DFT results

HSE gives Sr₂BiAlO₆ [#148] an energy of formation of -2.27 eV per atom.
r²SCAN gives LuTa₂C₃ [#12] an energy of formation of -0.75 eV per atom.